First-principles data

compound & system & method & remark & result \\
\hline
bare Mo(110) & reaction Mo(CO)6 → Mo(CO)5* + CO* at a full inhibitor layer of iodoethane (bound by EtI → C2H5* + I*; 2.6 per nm²), less one molecule per cell,, 1.54 nm² cell, gas at 10 Pa & transition-state theory on r2SCAN+rVV10 & not checked against measurements; from a constrained structure, not a true saddle; other bonds change too; the inhibitors move aside, over an unknown barrier; the rate leaves out the wait in a deeper state, so may be far too fast; the top is only an upper limit; the top may be a constrained point on the way into the layer; with estimated vibrations & log₁₀ of the net reaction rate per surface site (s⁻¹) at 150 °C, side reactions ignored 4.2; log₁₀ of the net reaction rate per surface site (s⁻¹) at 250 °C, side reactions ignored 4.2; log₁₀ of the net reaction rate per surface site (s⁻¹) at 350 °C, side reactions ignored 4.1 \\
amorphous HfO$_2$ surface with an OH density of 6.7 nm⁻² & reaction O-H* + Hf(NEtMe)4 → O-Hf(NEtMe)3* + HNEtMe (Hf(NEtMe)4 = tetrakis(ethylmethylamido)hafnium) at a full inhibitor layer of ethanol (bound by EtOH + OH* → C2H5O* + H2O; 5.9 per nm²), A = 1.19 nm², P = 10 Pa & transition-state theory on HSE06-D3(BJ)//r2SCAN+rVV10 & not checked against measurements; a lower path may exist; crowded by its periodic images; from a constrained structure, not a true saddle; one patch of a glass that a learned potential made; the final products' energy is unknown; with estimated vibrations & log₁₀ of the net reaction rate per surface site (s⁻¹) at 150 °C, side reactions ignored -61.6; log₁₀ of the net reaction rate per surface site (s⁻¹) at 250 °C, side reactions ignored -51.2; log₁₀ of the net reaction rate per surface site (s⁻¹) at 350 °C, side reactions ignored -44.1 \\
bare W(110) & reaction [C3H4F3S]* + MoCl5 → Cl* + [C3H4F3S]MoCl4* at a full inhibitor layer of CF3C2H4SH (bound by CF3C2H4SH → C3H4SF3* + ½ H2; 6.1 per nm²), less one molecule per cell,, 1.48 nm² cell, gas at 10 Pa & transition-state theory on optB88-vdW//r2SCAN+rVV10 & not checked against measurements; from a constrained structure, not a true saddle; the reference layer relaxed to a lower form; the top may be a constrained point on the way into the layer; with estimated vibrations & log₁₀ of the net reaction rate per surface site (s⁻¹) at 250 °C, side reactions ignored -7.9; log₁₀ of the net reaction rate per surface site (s⁻¹) at 400 °C, side reactions ignored -6.5; log₁₀ of the net reaction rate per surface site (s⁻¹) at 550 °C, side reactions ignored -5.5 \\
disordered RuO2 layer on Ru(0001), with 3.8 OH per nm² (a model of ruthenium's native oxide) & reaction [C2H3O2]* + Ru(EtCp)2 → EtCp* + [C2H3O2]Ru(EtCp)* (Ru(EtCp)2 = bis(ethylcyclopentadienyl)ruthenium) at a full inhibitor layer of acetic acid (bound by AcOH + OH* → C2H3O2* + H2O; 3.8 per nm²), less one molecule per cell,, 1.57 nm² cell, gas at 10 Pa & transition-state theory on optB88-vdW//r2SCAN+rVV10 & not checked against measurements; a product has no bond to the surface, and might desorb; from a constrained structure, not a true saddle; its electronic state is in doubt; one patch of a glass that a learned potential made; the product can fall back, so it assumes a further step that takes 1 s; the reference layer relaxed to a lower form; with estimated vibrations & log₁₀ of the net reaction rate per surface site (s⁻¹) at 150 °C, side reactions ignored -30.1; log₁₀ of the net reaction rate per surface site (s⁻¹) at 250 °C, side reactions ignored -27.1; log₁₀ of the net reaction rate per surface site (s⁻¹) at 350 °C, side reactions ignored -25.1 \\
Si0.5Ge0.5(100), with OH on each dimer's Si and H on its Ge, on alternate sides of the row & reaction Ge-H* + MoOCl4 → Ge-MoOCl3* + HCl, 1.22 nm² cell, gas at 10 Pa & transition-state theory on optB88-vdW//r2SCAN+rVV10 & r2SCAN+rVV10 missed its lab check on sticking probabilities; an electron probably moves on adsorption; one random arrangement of the alloy; with estimated vibrations & log₁₀ of the net reaction rate per surface site (s⁻¹) at 150 °C, side reactions ignored 1.6; log₁₀ of the net reaction rate per surface site (s⁻¹) at 250 °C, side reactions ignored 3.6; log₁₀ of the net reaction rate per surface site (s⁻¹) at 350 °C, side reactions ignored 4.1; log₁₀ of the net reaction rate per surface site (s⁻¹) at 450 °C, side reactions ignored 4.1 \\
model native oxide of W (amorphous WO$_3$, 4.1 OH per nm²) bearing O-MoOF$_3$* from O-H* + MoOF$_4$ → O-MoOF$_3$* + HF & reaction MoOF3* + H2 → MoHF3(OH)*, A = 1.46 nm², P = 10 Pa & transition-state theory on ωB97M-V//r2SCAN+rVV10 & not checked against measurements; from a constrained structure, not a true saddle; one patch of a glass that a learned potential made; the precursor's own reaction is doubtful; the product can fall back, so it assumes a further step that takes 1 s; with estimated vibrations & log₁₀ of the net reaction rate per surface site (s⁻¹) at 150 °C, side reactions ignored -23.2; log₁₀ of the net reaction rate per surface site (s⁻¹) at 250 °C, side reactions ignored -19.7; log₁₀ of the net reaction rate per surface site (s⁻¹) at 350 °C, side reactions ignored -18.4; log₁₀ of the net reaction rate per surface site (s⁻¹) at 450 °C, side reactions ignored -17.4 \\
dried amorphous SiO2, with strained, exposed Si and 1.4 free OH per nm² & reaction Ru(EtCp)2 → RuC14H17* + H* (Ru(EtCp)2 = bis(ethylcyclopentadienyl)ruthenium) at a full inhibitor layer of aniline (bound by aniline → C6H6N* + H*; 1.4 per nm²), less one molecule per cell,, 1.45 nm² cell, gas at 10 Pa & transition-state theory on r2SCAN+rVV10 & not checked against measurements; an unconfirmed saddle; crowded by its periodic images; one patch of a glass that a learned potential made; the slab has a lower form; with estimated vibrations & log₁₀ of the net reaction rate per surface site (s⁻¹) at 150 °C, side reactions ignored 0.4; log₁₀ of the net reaction rate per surface site (s⁻¹) at 250 °C, side reactions ignored -0.3; log₁₀ of the net reaction rate per surface site (s⁻¹) at 350 °C, side reactions ignored -0.8 \\
bare TiN(100) slab & reaction MoCl5 → MoCl4* + Cl* at a full inhibitor layer of diethyl disulfide (bound by Et2S2 → 2 C2H5S*; 2.8 per nm²), A = 1.78 nm², P = 10 Pa & transition-state theory on rev-vdW-DF2//r2SCAN+rVV10 & not checked against measurements; from a constrained structure, not a true saddle; its electronic state is in doubt; other bonds change too; the adsorbed precursor is ionized, so this holds only at about one per cell; the product can fall back, so it assumes a further step that takes 1 s; the top may be a constrained point on the way into the layer; with estimated vibrations & log₁₀ of the net reaction rate per surface site (s⁻¹) at 250 °C, side reactions ignored -2.7; log₁₀ of the net reaction rate per surface site (s⁻¹) at 400 °C, side reactions ignored -5.5; log₁₀ of the net reaction rate per surface site (s⁻¹) at 550 °C, side reactions ignored -7.2 \\
H–Si(110) (every top-layer Si singly H-terminated) & reaction Si-H* + MoOCl4 → Si-MoOCl3* + HCl, A = 1.25 nm², P = 10 Pa & transition-state theory on rev-vdW-DF2//r2SCAN+rVV10 & this method missed its lab check on sticking probabilities; a lower path may exist; a spin crossing wasn't calculated; an electron probably moves on adsorption; its electronic state is in doubt & log₁₀ of the net reaction rate per surface site (s⁻¹) at 150 °C, side reactions ignored -9.1; log₁₀ of the net reaction rate per surface site (s⁻¹) at 250 °C, side reactions ignored -7.0; log₁₀ of the net reaction rate per surface site (s⁻¹) at 350 °C, side reactions ignored -5.5; log₁₀ of the net reaction rate per surface site (s⁻¹) at 450 °C, side reactions ignored -4.3 \\
O-precovered Ru(0001) (θ = 0.25 ML, hcp hollows, 2×2 structure) & reaction [C2H6N]* + Ru(EtCp)2 → EtCp* + [C2H6N]Ru(EtCp) (Ru(EtCp)2 = bis(ethylcyclopentadienyl)ruthenium) at a full inhibitor layer of (dimethylamino)trimethylsilane (bound by SiMe3(NMe2) → SiC3H9* + C2H6N*; 1.1 per nm²), A = 1.76 nm², P = 10 Pa & transition-state theory on r2SCAN+rVV10 & not checked against measurements; a lower path may exist; a structure isn't fully relaxed; from a constrained structure, not a true saddle; with estimated vibrations & log₁₀ of the net reaction rate per surface site (s⁻¹) at 150 °C, side reactions ignored -31.7; log₁₀ of the net reaction rate per surface site (s⁻¹) at 250 °C, side reactions ignored -25.0; log₁₀ of the net reaction rate per surface site (s⁻¹) at 350 °C, side reactions ignored -20.5 \\
hydroxylated hexagonal La$_2$O$_3$(0001) (10.0 OH/nm²) & reaction Ru(tmm)(CO)3 → RuC7H6O3* (in which the surface's O-H bond parts; Ru(tmm)(CO)3 = tricarbonyl(trimethylenemethane)ruthenium), A = 1.20 nm², P = 10 Pa & transition-state theory on HSE06-D3(BJ)//r2SCAN+rVV10 & r2SCAN+rVV10 missed its lab check on sticking probabilities; includes a rearrangement of the surface; the product can fall back, so it assumes a further step that takes 1 s; the slab has a lower form; the surface has many forms, and lower ones may exist & log₁₀ of the net reaction rate per surface site (s⁻¹) at 150 °C, side reactions ignored 0.5; log₁₀ of the net reaction rate per surface site (s⁻¹) at 250 °C, side reactions ignored -1.9; log₁₀ of the net reaction rate per surface site (s⁻¹) at 350 °C, side reactions ignored -4.0; log₁₀ of the net reaction rate per surface site (s⁻¹) at 450 °C, side reactions ignored -5.5 \\
bare Cu(111) & reaction HfCl4 → HfCl3* + Cl* at a full inhibitor layer of diethyl disulfide (bound by Et2S2 → 2 C2H5S*; 2.7 per nm²), 1.48 nm² cell, gas at 10 Pa & transition-state theory on optB88-vdW//r2SCAN+rVV10 & not checked against measurements; an unconfirmed saddle; the inhibitors move aside, over an unknown barrier; the product can fall back, so it assumes a further step that takes 1 s; with estimated vibrations & log₁₀ of the net reaction rate per surface site (s⁻¹) at 150 °C, side reactions ignored -9.0; log₁₀ of the net reaction rate per surface site (s⁻¹) at 250 °C, side reactions ignored -9.6; log₁₀ of the net reaction rate per surface site (s⁻¹) at 350 °C, side reactions ignored -10.0 \\
bare NiAl(110) slab & reaction Ru(EtCp)2 → C14H17Ru* + H* (by C-H scission; Ru(EtCp)2 = bis(ethylcyclopentadienyl)ruthenium) at a full inhibitor layer of aniline (bound by aniline → C6H6N* + ½ H2; 4.3 per nm²), less one molecule per cell,, A = 0.92 nm², P = 10 Pa & transition-state theory on r2SCAN+rVV10 & not checked against measurements; assumes that the H is carried off; crowded by its periodic images; with estimated vibrations & log₁₀ of the net reaction rate per surface site (s⁻¹) at 150 °C, side reactions ignored -13.0; log₁₀ of the net reaction rate per surface site (s⁻¹) at 250 °C, side reactions ignored -10.6; log₁₀ of the net reaction rate per surface site (s⁻¹) at 350 °C, side reactions ignored -8.9 \\
amorphous MoO$_3$, OH coverage 4.1 nm⁻² (native MoOx model) & reaction Ru(tmm)(CO)3 → Ru(tmm)(CO)2* + CO (Ru(tmm)(CO)3 = tricarbonyl(trimethylenemethane)ruthenium) at a full inhibitor layer of butylphosphonic acid (bound by BuPO3H2 + OH* → PC4H10O3* + H2O; 3.4 per nm²), less one molecule per cell,, A = 1.46 nm², P = 10 Pa & transition-state theory on optB88-vdW//r2SCAN+rVV10 & not checked against measurements; a structure isn't fully relaxed; from a constrained structure, not a true saddle; one patch of a glass that a learned potential made; the reference layer relaxed to a lower form; with estimated vibrations & log₁₀ of the net reaction rate per surface site (s⁻¹) at 150 °C, side reactions ignored -16.7; log₁₀ of the net reaction rate per surface site (s⁻¹) at 250 °C, side reactions ignored -13.4; log₁₀ of the net reaction rate per surface site (s⁻¹) at 350 °C, side reactions ignored -11.2 \\
amorphous Ta$_2$O$_5$ surface with an OH density of 4.7 nm⁻² & reaction [C4H10O3P]* + Ru(tmm)(CO)3 → [C4H10O3P]Ru(tmm)(CO)2* + CO (Ru(tmm)(CO)3 = tricarbonyl(trimethylenemethane)ruthenium) at a full inhibitor layer of butylphosphonic acid (bound by BuPO3H2 + OH* → PC4H10O3* + H2O; 4.7 per nm²), A = 1.27 nm², P = 10 Pa & transition-state theory on HSE06-D3(BJ)//r2SCAN+rVV10 & not checked against measurements; a higher saddle may lie on the way; from a constrained structure, not a true saddle; one patch of a glass that a learned potential made; the separated products may be too high; the slab has a lower form; with estimated vibrations & log₁₀ of the net reaction rate per surface site (s⁻¹) at 150 °C, side reactions ignored -30.5; log₁₀ of the net reaction rate per surface site (s⁻¹) at 250 °C, side reactions ignored -24.8; log₁₀ of the net reaction rate per surface site (s⁻¹) at 350 °C, side reactions ignored -21.0 \\
clean C54-TiSi$_2$(001) & reaction Hf(MeCp)2Me(OMe) → C14H19HfO* + H* (by C-H scission; Hf(MeCp)2Me(OMe) = methoxo(methyl)bis(methylcyclopentadienyl)hafnium), A = 1.57 nm², P = 10 Pa & transition-state theory on rev-vdW-DF2//r2SCAN+rVV10 & this method missed its lab check on sticking probabilities; a lower, reacted state exists; assumes that the H is carried off; the saddle may be that of another motion; the slab has a lower form; with estimated vibrations & log₁₀ of the net reaction rate per surface site (s⁻¹) at 150 °C, side reactions ignored 4.1; log₁₀ of the net reaction rate per surface site (s⁻¹) at 250 °C, side reactions ignored 4.1; log₁₀ of the net reaction rate per surface site (s⁻¹) at 350 °C, side reactions ignored 4.0; log₁₀ of the net reaction rate per surface site (s⁻¹) at 450 °C, side reactions ignored 4.0 \\
a-Al$_2$O$_3$ with 7.2 F/nm² & reaction RuCp2 → Ru(C5H5)* + C5H5* (RuCp2 = bis(cyclopentadienyl)ruthenium), A = 1.11 nm², P = 10 Pa & transition-state theory on HSE06-D3(BJ)//r2SCAN+rVV10 & r2SCAN+rVV10 missed its lab check on sticking probabilities; a lower path may exist; a structure isn't fully relaxed; one patch of a glass that a learned potential made; the product can fall back, so it assumes a further step that takes 1 s; the slab has a lower form & log₁₀ of the net reaction rate per surface site (s⁻¹) at 150 °C, side reactions ignored -34.8; log₁₀ of the net reaction rate per surface site (s⁻¹) at 250 °C, side reactions ignored -30.6; log₁₀ of the net reaction rate per surface site (s⁻¹) at 350 °C, side reactions ignored -27.7; log₁₀ of the net reaction rate per surface site (s⁻¹) at 450 °C, side reactions ignored -25.6 \\
bare cubic TaN(100), distorted & reaction [C5H4N]* + MoO2Cl2 → Cl* + [C5H4N]MoO2Cl* at a full inhibitor layer of pyridine (bound by pyridine → C5H4N* + ½ H2; 5.2 per nm²), 1.54 nm² cell, gas at 10 Pa & transition-state theory on optB88-vdW//r2SCAN+rVV10 & not checked against measurements; a higher saddle may lie on the way; from a constrained structure, not a true saddle; its electronic state is in doubt; the adsorbed precursor is ionized, so this holds only at about one per cell; the ideal slab's distortion is peculiar to this cell; the product can fall back, so it assumes a further step that takes 1 s; the reference layer relaxed to a lower form; the top is only an upper limit; the top may be a constrained point on the way into the layer; with estimated vibrations & log₁₀ of the net reaction rate per surface site (s⁻¹) at 250 °C, side reactions ignored -32.5; log₁₀ of the net reaction rate per surface site (s⁻¹) at 400 °C, side reactions ignored -28.6; log₁₀ of the net reaction rate per surface site (s⁻¹) at 550 °C, side reactions ignored -26.1 \\
bare Co(0001) slab & reaction Ru(chd)(CO)3 → Ru(chd)(CO)2* + CO* (Ru(chd)(CO)3 = tricarbonyl(1,3-cyclohexadiene)ruthenium), A = 0.84 nm², P = 10 Pa & transition-state theory on rev-vdW-DF2//r2SCAN+rVV10 & this method missed its lab check on sticking probabilities; a lower path may exist; a structure isn't fully relaxed & log₁₀ of the net reaction rate per surface site (s⁻¹) at 150 °C, side reactions ignored 4.2; log₁₀ of the net reaction rate per surface site (s⁻¹) at 250 °C, side reactions ignored 4.1; log₁₀ of the net reaction rate per surface site (s⁻¹) at 350 °C, side reactions ignored 4.1; log₁₀ of the net reaction rate per surface site (s⁻¹) at 450 °C, side reactions ignored 4.1 \\
non-crystalline Si$_3$N$_4$ with 4.3 surface NH$_2$ and 4.3 surface NH per square nanometer & reaction N-H* + MoCl5 → N-MoCl4* + HCl at a full inhibitor layer of phenol (bound by phenol → C6H5O* + H*; 1.7 per nm²), A = 1.16 nm², P = 10 Pa & transition-state theory on rev-vdW-DF2//r2SCAN+rVV10 & not checked against measurements; its edge-sharing tetrahedra may be unusually reactive; one patch of a glass that a learned potential made; the slab has a lower form; with estimated vibrations & log₁₀ of the net reaction rate per surface site (s⁻¹) at 250 °C, side reactions ignored 2.1; log₁₀ of the net reaction rate per surface site (s⁻¹) at 400 °C, side reactions ignored 1.2; log₁₀ of the net reaction rate per surface site (s⁻¹) at 550 °C, side reactions ignored 0.6 \\